| crystal | space group | case | method | remark | result |
|---|---|---|---|---|---|
| MoN | Cmcm | - | HSE06 | - | density of states within about 0.4 eV of the Fermi level 0.295 states/eV per atom |
| As2LaO8Sr | I-4, no. 82 | Si_As (site 1 of 2), 1 in 4 | r2SCAN | - | density of states within about 0.4 eV of the Fermi level 0.729 states/eV per atom |
| Ag5Al3 | R3m | - | AM05 | doubtful | density of states within about 0.4 eV of the Fermi level 0.284 states/eV per atom |
| ScTi3 | Pmmn, no. 59 | - | r2SCAN+D3(BJ)-ATM | - | density of states within about 0.4 eV of the Fermi level 1.110 states/eV per atom |
| La2Ir2Pt4Zn | C2/m | - | r2SCAN | - | density of states within about 0.4 eV of the Fermi level 0.734 states/eV per atom; energy of mixing from La2Pt6Zn and La2Ir6Zn in the P-3m1 structure 62.00 meV/atom |
| BaAu4In6 | P-6m2 | Pb substituting for In (11-fold site), 1 in 18 | vdW-DF2 | doubtful | density of states within about 0.4 eV of the Fermi level 0.389 states/eV per atom |
| SrAl3Si | I4mm | Zn substituting for Si, 1 in 5 | r2SCAN | - | density of states within about 0.4 eV of the Fermi level 0.313 states/eV per atom |
| TiCoSi | P31m | W substituting for Si (next to 6 Co and 3 Ti), 1 in 9 | LDA | - | density of states within about 0.4 eV of the Fermi level 0.852 states/eV per atom |
| PPd8Si2 | P-1, no. 2 | neutral V_Si, 33-atom cell | r2SCAN+SOC | - | density of states within about 0.4 eV of the Fermi level 0.370 states/eV per atom |
| Ti2Nb2C3 | P-1 | neutral Nb-on-Ti antisite, 28-atom cell | LDA | - | density of states within about 0.4 eV of the Fermi level 0.395 states/eV per atom |
| PdPt4Yb | Cmmm, no. 65 | - | PBEsol | doubtful: two programs disagree under PBEsol | density of states within about 0.4 eV of the Fermi level 0.704 states/eV per atom; energy of mixing from YbPt5 and YbPd5 in the P6/mmm structure 9.103 meV/atom |
| CaCoGa4 | Pmma, no. 51 | - | r2SCAN | - | density of states within about 0.4 eV of the Fermi level 0.315 states/eV per atom |
| VZrS2Se2 | P-3m1 | - | TPSS | - | density of states within about 0.4 eV of the Fermi level 0.422 states/eV per atom; spin polarisation near the Fermi level 66.53 %; largest spin moment on one atom 1.211 μB |
| FeGaInSe4 | I-4, no. 82 | - | TM | - | density of states within about 0.4 eV of the Fermi level 0.194 states/eV per atom; spin polarisation near the Fermi level -79.64 %; largest spin moment on one atom 3.234 μB |
| La4Zr3TiSi4 | I-42m | - | TPSS | - | density of states within about 0.4 eV of the Fermi level 1.213 states/eV per atom |
| Mo4Pt4Ru4Ta3W | Immm, no. 71 | - | r2SCAN+SOC | - | density of states within about 0.4 eV of the Fermi level 0.667 states/eV per atom |
| AgCu2O4 | P-1, no. 2 | Cd_Cu (site 1 of 2), 25% Cd | v2-sregTM | - | density of states within about 0.4 eV of the Fermi level 0.322 states/eV per atom |
| Al12Nb2TiW | Cmm2, no. 35 | - | optB86b-vdW | - | density of states within about 0.4 eV of the Fermi level 0.215 states/eV per atom |
| AuNb6Ni | Pm-3, no. 200 | Pt_Ni, 1 in 4 | HSE12s | - | density of states within about 0.4 eV of the Fermi level 0.945 states/eV per atom |
| As2CuY | C2/m, no. 12 | Si_As (4-fold site), 1 in 16 | r2SCAN | doubtful: the cells may differ in a second way, such as a distortion that only some of them made, so their differences needn't come from the stated change | density of states within about 0.4 eV of the Fermi level 0.217 states/eV per atom |
| Mo3N6TiZr2 | P312, no. 149 | neutral V_N, 36-atom cell | HISS | doubtful: the cells may differ in a second way, such as a distortion that only some of them made, so their differences needn't come from the stated change | density of states within about 0.4 eV of the Fermi level 0.192 states/eV per atom |
| Ta2Al | I41/amd | neutral Ta vacancy (next to 4 Al and 8 Ta), 24-atom cell | BEEF-vdW | - | density of states within about 0.4 eV of the Fermi level 0.601 states/eV per atom |
| PtAgCu6 | P4/mmm | neutral Cu vacancy (next to 4 Ag and 8 Cu), 32-atom cell | HSE06 | - | density of states within about 0.4 eV of the Fermi level 0.196 states/eV per atom |
| CoGaSn | F-43m, no. 216 | - | r2SCAN | - | density of states within about 0.4 eV of the Fermi level 0.679 states/eV per atom |